Simulation summary

Mg1 O2 Zn1 (P3m1, trigonal), ε_biax = -1% in the (0001) plane / PET-OMat-S (machine-learned potential) / energy relative to the unstrained cell: 1.586 meV/atom / mean in-plane stress, positive in tension: -2.055 GPa
Si3 Sn1 (P-3m1, trigonal), ε_biax = -1.5% in the (10-10) plane / GFN1-xTB (tight binding) / energy relative to the unstrained cell: 4.725 meV/atom / mean in-plane stress, positive in tension: -2.156 GPa
ZrCo6Ge6 (P6/mmm), +1% biaxial strain in the (0001) plane / PET-MAD-S 1.6 (machine-learned potential) / energy relative to the unstrained cell: 2.615 meV/atom / mean in-plane stress, positive in tension: 3.176 GPa
Mo1 Te4 W1 (P-6m2, hexagonal), ε_biax = +1.5% in the (0001) plane / rev-vdW-DF2 / energy relative to the unstrained cell: 4.977 meV/atom / mean in-plane stress, positive in tension: 2.151 GPa